Simulation summary

Li4MoO5 [P-1], H substituting for O (site 2 of 5), 1 in 20
functional: r2SCAN+D3(BJ)-ATM
total spin magnetic moment of the cell: 1 μ_B

Rb2RhF6 [P-3m1], Sr substituting for Rb, 1 in 6
functional: DFT (r2SCAN)
total spin magnetic moment of the cell: 2 μ_B
maximum local spin moment: 0.433 μ_B